Computed values

With DD-PBE0 on HSE06 geometries, we obtain for Sn-site Cd (Cd_Sn) in cassiterite (tin(IV) oxide) (charge 0, spin 1, about D2h symmetry, nucleus: Sn with 6 O at 2.04 to 2.07 Å, 2.04 Å from the atom with the most spin, mean of 2 alike) (remark: the isotropic part lacks core polarization) an isotropic component of the tin-119 hyperfine tensor of 156 MHz and a ¹¹⁹Sn dipolar hyperfine coupling T (A∥ = a_iso + 2T) of 0.61 MHz.
With r2SCAN ΔSCF on r2SCAN+rVV10 geometries, we obtain for a Cl atom (in Cl4W; bonded to W) of the adsorbed product of the step O-H* + WCl5 → O-WCl4* + HCl on hydroxylated (-111) surface of monoclinic HfO2 with 2.3 terminal and 2.3 bridging OH groups per nm² (coverage 0.76 × 10¹⁴ cm⁻²) (remark: its lab check passed, but had no case like this; the product may have lower forms) a binding energy Eb of the chlorine 2p3/2 level with respect to the vacuum level of the surface without adsorbates (calibrated to one measured line) of 203.43 eV.
With DD-PBE0 on HSE06 geometries, we obtain for S on O's site in beta-Ga2O3 (C2/m) (charge +3, spin 1/2, on the O site with 3 Ga at a mean 1.91 Å, about C1 symmetry, nucleus: S with 1 O at 1.58 Å and 2 Ga at 2.36 to 2.51 Å, part of the defect and with the most spin) (remark: this charge is never the stable one; the isotropic part lacks core polarization) an A_iso(³³S) of 28.9 MHz and a ³³S anisotropic hf interaction constant b (A_parallel = a_iso + 2b) of 68.0 MHz.
With r2SCAN on HSE06 geometries, we obtain for Ga-site Tc in alpha-gallium(III) nitride (charge +2, spin 1, about C3v symmetry, nucleus: Ga with 4 N at 1.93 to 2.03 Å, 3.26 Å from the atom with the most spin, mean of 3 alike) (remark: the isotropic part lacks core polarization; in a test radical the isotropic part was over 25% off the all-electron value) a ⁶⁹Ga isotropic hyperfine coupling of 25.4 MHz and an anisotropic part (A∥ − a_iso)/2 of the ⁶⁹Ga hyperfine interaction of 3.12 MHz.